compound & system & method & remark & Q along [2-1-10] (formation + migration) [eV] & Q along [01-10] (formation + migration) [eV] & activation energy difference relative to bulk diffusion, along the easiest direction [eV] & difference between grain-boundary and bulk activation energies plus segregation energy (lowest-barrier direction) [eV] \\
\hline
H diffusion along the coincidence interface of Ru(0001) with O-terminated α-quartz SiO2(0001) & 13:4 supercell match, relative rotation 13.9°, with the strain (-0.9% and -0.9%) applied to SiO$_2$ & DFT-PBEsol & the same calculation in r2SCAN missed its lab check; an idealized interface; metastable, as the host can rebuild around the defect; some host atoms leave their sites in the lowest form & 1.47 & 1.47 & 0.88 & -0.34 \\